Computed values

Ta8AlGaGe2 in P422 (+2.4% biaxial strain in the (001) plane, other dimensions held) was studied in TASK, where its density of states within about 0.4 eV of the Fermi level equals 0.512 states/eV per atom.
Within r²SCAN, AlCa4As in P4/mmm is found to have a volume of 32.2 Å³/atom.
LuY2LaO6 in P3m1 was studied in WC, where its hole mass (harmonic mean over directions) equals 1.198 m_e.
K5H4Cl in Immm was studied in r²SCAN, where its formation energy equals -0.66 eV/atom.